Calculated properties

- monoclinic LaRh2Bi2 (No. 11): r²SCAN 5d-projected electron count per La site in the occupied bands 2.0, mean energy of the filled lanthanum 5d states measured from the Fermi level -2.36 eV, 4f-projected electron count per La site in the occupied bands 0.2, mean energy of the filled lanthanum 4f states measured from the Fermi level -1.60 eV, 4d-projected electron count per Rh site in the occupied bands 8.5, mean energy of the filled rhodium 4d states measured from the Fermi level -2.31 eV
- orthorhombic UO2(OH)2 (No. 64): r2SCAN+rVV10 1s-projected electron count per H site in the occupied bands 0.3, occupied H 1s band center relative to the valence band maximum -5.54 eV
- orthorhombic LaNiPd (No. 71): r²SCAN 5d-projected electron count per La site in the occupied bands 2.1, mean energy of the filled lanthanum 5d states measured from the Fermi level -2.54 eV, 4f-projected electron count per La site in the occupied bands 0.2, mean energy of the filled lanthanum 4f states measured from the Fermi level -2.02 eV, 3d-projected electron count per Ni site in the occupied bands 8.9, mean energy of the filled nickel 3d states measured from the Fermi level -1.61 eV
- monoclinic K2Zn2MnTe4 (No. 12): r2SCAN+rVV10 3p-projected electron count per K site in the occupied bands 6.0, occupied K 3p band center relative to the valence band maximum -14.88 eV, 3d-projected electron count per Zn site in the occupied bands 10, occupied Zn 3d band center relative to the valence band maximum -7.68 eV, 3d-projected electron count per Mn site in the occupied bands 5.4, occupied Mn 3d band center relative to the valence band maximum -3.69 eV
- Y8PtIn3 (P63mc): r²SCAN 4d-projected electron count per Y site in the occupied bands 2.0, mean energy of the filled yttrium 4d states measured from the Fermi level -1.80 eV, 5d-projected electron count per Pt site in the occupied bands 8.8, mean energy of the filled platinum 5d states measured from the Fermi level -3.94 eV, 5s-projected electron count per In site in the occupied bands 1.2, mean energy of the filled indium 5s states measured from the Fermi level -5.97 eV
- rhombohedral Y2Co15Cu2 (No. 166): r²SCAN 4d-projected electron count per Y site in the occupied bands 2.3, mean energy of the filled yttrium 4d states measured from the Fermi level -2.80 eV, 3d-projected electron count per Co site in the occupied bands 7.8, mean energy of the filled cobalt 3d states measured from the Fermi level -2.88 eV, 3d-projected electron count per Cu site in the occupied bands 9.7, mean energy of the filled copper 3d states measured from the Fermi level -3.34 eV
- PdTi3Se6 (R-3): r²SCAN 4d-projected electron count per Pd site in the occupied bands 9.1, mean energy of the filled palladium 4d states measured from the Fermi level -2.87 eV, 3d-projected electron count per Ti site in the occupied bands 2.7, mean energy of the filled titanium 3d states measured from the Fermi level -2.95 eV, 4p-projected electron count per Se site in the occupied bands 4.5, mean energy of the filled selenium 4p states measured from the Fermi level -3.59 eV
- cubic MgTiRhIr (No. 216): r²SCAN 3d-projected electron count per Ti site in the occupied bands 2.8, mean energy of the filled titanium 3d states measured from the Fermi level -2.93 eV, 4d-projected electron count per Rh site in the occupied bands 8.5, mean energy of the filled rhodium 4d states measured from the Fermi level -3.14 eV, 5d-projected electron count per Ir site in the occupied bands 8.2, mean energy of the filled iridium 5d states measured from the Fermi level -3.29 eV
- Ba3Ga4Ge4 (C2/m): r²SCAN 5p-projected electron count per Ba site in the occupied bands 5.9, mean energy of the filled barium 5p states measured from the Fermi level -13.87 eV, 4s-projected electron count per Ga site in the occupied bands 1.3, mean energy of the filled gallium 4s states measured from the Fermi level -6.23 eV, 4p-projected electron count per Ga site in the occupied bands 2.2, mean energy of the filled gallium 4p states measured from the Fermi level -3.39 eV
- orthorhombic Gd3OsO7 (No. 38): r²SCAN 5d-projected electron count per Gd site in the occupied bands 1.2, occupied Gd 5d band center relative to the valence band maximum -3.57 eV, 4f-projected electron count per Gd site in the occupied bands 7.1, occupied Gd 4f band center relative to the valence band maximum -3.33 eV, 5d-projected electron count per Os site in the occupied bands 5.2, occupied Os 5d band center relative to the valence band maximum -4.39 eV
- monoclinic Sm3SbO3 (No. 12): r²SCAN 2p-projected electron count per O site in the occupied bands 4.9, occupied O 2p band center relative to the valence band maximum -5.16 eV
- monoclinic RhTeS (No. 14): r²SCAN 4d-projected electron count per Rh site in the occupied bands 8.1, mean energy of the filled rhodium 4d states measured from the Fermi level -3.38 eV, 5s-projected electron count per Te site in the occupied bands 1.8, mean energy of the filled tellurium 5s states measured from the Fermi level -12.43 eV, 5p-projected electron count per Te site in the occupied bands 3.9, mean energy of the filled tellurium 5p states measured from the Fermi level -4.46 eV
- orthorhombic LaGa (No. 19): r²SCAN 5d-projected electron count per La site in the occupied bands 2.1, mean energy of the filled lanthanum 5d states measured from the Fermi level -1.74 eV, 4f-projected electron count per La site in the occupied bands 0.1, mean energy of the filled lanthanum 4f states measured from the Fermi level -1.11 eV, 4s-projected electron count per Ga site in the occupied bands 1.1, mean energy of the filled gallium 4s states measured from the Fermi level -6.15 eV
- monoclinic C17H13NO4 (No. 4): r2SCAN+rVV10 2p-projected electron count per N site in the occupied bands 3.5, occupied N 2p band center relative to the valence band maximum -6.33 eV
- rhombohedral YScPd4Sn2 (No. 166): r²SCAN 5s-projected electron count per Sn site in the occupied bands 1.3, mean energy of the filled tin 5s states measured from the Fermi level -8.05 eV, 5p-projected electron count per Sn site in the occupied bands 3.0, mean energy of the filled tin 5p states measured from the Fermi level -3.22 eV
- orthorhombic MgHf3Zn4 (No. 47): r²SCAN 5d-projected electron count per Hf site in the occupied bands 3.7, mean energy of the filled hafnium 5d states measured from the Fermi level -2.03 eV, 3d-projected electron count per Zn site in the occupied bands 9.9, mean energy of the filled zinc 3d states measured from the Fermi level -7.51 eV